oxygen vacancy in amorphous Ga–Sn–Zn–O (Ga:Sn:Zn = 1:2:4), sample size 12 (sites that can act as electron traps), Fermi level at E_C; DD-PBE0 (remark: a learned potential made the glass; not checked against measurements); fraction of sites where charge state 0 has the lowest formation energy: 83 %; fraction of sites where charge state +2 has the lowest formation energy: 17 %